Simulation summary

cubic ZnS, -3% uniaxial strain along [001]; PBEsol; density: 4.237 g/cm³; mean distance to the nearest neighbour: 2.316 Å; shortest distance from S to its first shell of neighbours: 2.316 Å; longest distance from S to its first shell of neighbours: 2.316 Å; mean transverse strain: 1.162 %; vs experiment: unstrained ZnS (sphalerite, F-43m): density 4 g/cm³ (298 K)
HfNiSn half-Heusler, +2.4% biaxial strain in the (001) plane; PBEsol; density: 10.40 g/cm³; mean distance to the nearest neighbour: 2.644 Å; shortest distance from Ni to its first shell of neighbours: 2.644 Å; longest distance from Ni to its first shell of neighbours: 2.644 Å; strain normal to the (001) plane: -1.317 %; vs experiment: unstrained HfNiSn (AgAsMg type, F-43m): density 10.5 g/cm³ (powder, X-ray density)
orthorhombic TaAl2 (Fmmm), on the lattice of TaW2; LAK; density of states within about 0.2 eV of the Fermi level: 0.478 states/eV per atom; mean Fermi velocity: 7.035 10⁵ m/s
graphite (C) (P63/mmc), +0.5% biaxial strain in the (0001) plane; rev-vdW-DF2; bulk modulus: 153 GPa; vs experiment: unstrained C (graphite, P63/mmc): bulk modulus 32 GPa (298 K, isothermal, Reuss, from equation of state)